| Formula | Symmetry | Functional | Result |
|---|---|---|---|
| SiC | No. 194 | GGA-PBE | density of states within about 0.2 eV of the Fermi level 0.110 states/eV per atom |
| V12AsP6 | No. 174 | GGA-PBE | magnetic moment 0.00 μB per atom |